Calculated properties

* Au2HPS4 (space group P1), +1% biaxial strain in the (001) plane: HSE06 calculated band gap 3.12 eV
* ordered Hg0.2Zn0.8S0.2Te0.8 (space group I-4): PBEsol calculated band gap 0.85 eV
* CuO6Sc3 (space group P-1), +3% biaxial strain in the (010) plane, other dimensions held: HSE06 calculated band gap 1.95 eV
* BaS3Sr2 (space group Immm): vdW-DF-cx calculated band gap 1.75 eV
* ordered GaAs0.5Sb0.5 (space group P3m1), at 8 GPa: r²SCAN0 calculated band gap 1.19 eV; vs experiment: GaAs0.5Sb0.5 (alloy, F-43m) at ambient pressure: band gap 0.81 eV
* ordered Cs0.5Na0.5H (space group R3m): r2SCAN calculated band gap 3.10 eV
* Cu6Ge2S (space group P-62m), on the lattice of Pd6Ge2S: HSE06 calculated band gap 0.00 eV
* In2Ga3AsBi4 (space group R3m), on the lattice of In2Al3AsBi4: HSE06 calculated band gap 0.00 eV
* Br6NaRbTe (space group P312): HSE06 calculated band gap 3.35 eV
* B3Ca5FO9 (space group Cm), at 2 GPa: HSE06 calculated band gap 6.17 eV
* AgBaN2 (space group P4/mmm): WC calculated band gap 0.00 eV
* YGaSe3 (space group R3m): r²SCAN+D3(BJ) calculated band gap 0.62 eV
* ordered Si1.5Ge0.5C (space group I-4m2), +1.5% biaxial strain in the (100) plane: N12 calculated band gap 0.00 eV
* Al3Ga2Ti (space group P-4m2): TM calculated band gap 0.00 eV
* AlBP2 (space group P3m1), at 2.5 GPa: LC-ωPBE (remark: doubtful: the step to a band edge, which was taken from another method's bands, may not hold here) calculated band gap 5.60 eV
* TaNbCN (space group P63mc): MS1 calculated band gap 0.00 eV
* CaYS2 (space group R-3m): SCAN calculated band gap 0.00 eV
* Al2AsInP2 (space group I-4m2): HSEsol calculated band gap 2.09 eV
* InAl5AsSb5 (space group P3m1): HSE06 calculated band gap 1.16 eV
* ordered BePbP1.5Sb0.5 (space group C2), on the lattice of Be2Sn2P3Sb: HSE06 calculated band gap 0.00 eV
* S3Se2TeZn6 (space group C2): HSE06 calculated band gap 2.45 eV
* Cs2PoBrCl5 (space group I4mm), +3% biaxial strain in the (100) plane: DD-r²SCANH calculated band gap 5.34 eV
* O4Pb2Sn (space group P1), +1.5% biaxial strain in the (001) plane: PBE0 calculated band gap 3.48 eV
* Al3O6P2Sc3 (space group C2/m): r²SCAN+D3(BJ)-ATM calculated band gap 1.50 eV